DFT results

r2SCAN+rVV10 gives amorphous C71Si29 at 2.052 g/cm³ (remark: a learned potential made the glass) a harmonic specific heat at 500 K of 1.10 J/g·K and a harmonic specific heat at 600 K of 1.19 J/g·K.
r2SCAN+rVV10 predicts that amorphous Hf53Ti19Ta18Zr10 oxide (remark: a learned potential made the glass) has a harmonic specific heat at 500 K of 0.381 J/g·K and a harmonic specific heat at 600 K of 0.394 J/g·K.
r2SCAN predicts that Co0.34P0.25Fe0.23Ta0.18 metallic glass (remark: a learned potential made the glass) has a harmonic specific heat at 100 K of 0.174 J/g·K, a harmonic specific heat at 150 K of 0.237 J/g·K, a harmonic specific heat at 200 K of 0.273 J/g·K, a harmonic specific heat at 250 K of 0.293 J/g·K, a harmonic specific heat at room temperature of 0.306 J/g·K and a harmonic specific heat at 400 K of 0.320 J/g·K.
r2SCAN predicts that Ni0.5B0.38Ta0.12 metallic glass (remark: a learned potential made the glass) has a harmonic specific heat at 500 K of 0.414 J/g·K and a harmonic specific heat at 600 K of 0.424 J/g·K.
r2SCAN+rVV10 predicts that amorphous Hf76La19Si5 oxide (remark: a learned potential made the glass) has a harmonic specific heat at 500 K of 0.335 J/g·K and a harmonic specific heat at 600 K of 0.346 J/g·K.
r2SCAN+rVV10 gives amorphous silicon oxynitride (SiO1.217N0.522) (remark: a learned potential made the glass; the cells have voids) a harmonic specific heat at 500 K of 0.965 J/g·K and a harmonic specific heat at 600 K of 1.03 J/g·K.
r2SCAN+rVV10 predicts that amorphous Si79Ca21 oxynitride with 18% N (remark: a learned potential made the glass) has a harmonic specific heat at 100 K of 0.261 J/g·K, a harmonic specific heat at 150 K of 0.409 J/g·K, a harmonic specific heat at 200 K of 0.533 J/g·K, a harmonic specific heat at 250 K of 0.636 J/g·K, a harmonic specific heat at room temperature of 0.722 J/g·K and a harmonic specific heat at 400 K of 0.851 J/g·K.
r2SCAN gives Co0.89Hf0.11 metallic glass (remark: a learned potential made the glass; some cells are partly ordered) a harmonic specific heat at 500 K of 0.336 J/g·K and a harmonic specific heat at 600 K of 0.339 J/g·K.
r2SCAN+rVV10 predicts that amorphous hafnium silicon oxide (Si/(Hf+Si) = 0.07) (remark: a learned potential made the glass) has a harmonic specific heat at 500 K of 0.331 J/g·K and a harmonic specific heat at 600 K of 0.343 J/g·K.
r2SCAN+rVV10 predicts that a-Te0.47Se0.27Sb0.18As0.08 (remark: a learned potential made the glass) has a harmonic specific heat at 500 K of 0.226 J/g·K and a harmonic specific heat at 600 K of 0.227 J/g·K.
r2SCAN+rVV10 predicts that amorphous Si85B15 oxide (remark: a learned potential made the glass) has a harmonic specific heat at 500 K of 0.994 J/g·K and a harmonic specific heat at 600 K of 1.06 J/g·K.
r2SCAN+rVV10 gives a-Pb0.45Nb0.27Hf0.2Bi0.08Ox (remark: a learned potential made the glass) a harmonic specific heat at 100 K of 0.141 J/g·K, a harmonic specific heat at 150 K of 0.190 J/g·K, a harmonic specific heat at 200 K of 0.226 J/g·K, a harmonic specific heat at 250 K of 0.252 J/g·K, a harmonic specific heat at room temperature of 0.271 J/g·K and a harmonic specific heat at 400 K of 0.294 J/g·K.